| formula | system | functional | remark | local moment on the Ir atom (charge +6, in its PAW sphere) [μB] | local moment on the Ir atom (charge +5, in its PAW sphere) [μB] | local moment on the Ir atom (charge +4, in its PAW sphere) [μB] | local moment on the Ir atom (charge +3, in its PAW sphere) [μB] |
|---|---|---|---|---|---|---|---|
| ferroelectric LiNbO₃ | Ir_{Li} | r2SCAN | the spin is unsure | 0.99 | 1.52 | 1.16 | 0.66 |